Simulation summary

| Crystal | Space group | experiment | Theory | ΔEf [eV atom⁻¹] |
|---|---|---|---|---|
| BiSbB3N3 | P3 | - | rev-vdW-DF2 | -0.95 |
| monoclinic Na₂AlNbO₅ | Cc | - | DFT-r2SCAN | -2.75 |
| orthorhombic NaC₄ | Immm | - | optB86b-vdW | 0.03 |
| IrBe4Al | F-43m | - | r2SCAN+rVV10 | -0.62 |
| rhombohedral MgIr₈Al₇ | R3̄m | - | DFT-r2SCAN | -1.01 |
| tetragonal HfBi | P4/nmm | - | DFT-r2SCAN | -0.24 |
| Tl2Sn2TeS4 | C2/c | - | r2SCAN+rVV10 | -0.47 |
| monoclinic CaV₄O₁₁ | C2/m | - | DFT-r2SCAN | -2.64 |
| monoclinic C₂O₂F₆ | C2 | - | r2SCAN+rVV10 | -1.59 |
| hexagonal Sn₃Si₄As₃P₄ | P6̄ | - | rev-vdW-DF2 | -0.08 |
| orthorhombic BaGeO₂ | Pnma | - | r2SCAN+rVV10 | -2.32 |
| cubic copper(I) sulfide | Pn3̄m | Cu2S (P21/c): formation enthalpy -19 kcal/mol (crystalline, from alpha sulfur) | r2SCAN+rVV10 | -0.08 |
| SmRhBi | Pnma | - | DFT-r2SCAN | -0.83 |
| monoclinic TiCo₄In₁₁ | P2/m | - | DFT-r2SCAN | 0.00 |
| cubic Ca₃LaV₄O₁₂ | Im3̄ | - | DFT-r2SCAN | -3.10 |
| orthorhombic Li₂CuH₃ | Immm | - | DFT-r2SCAN | -0.19 |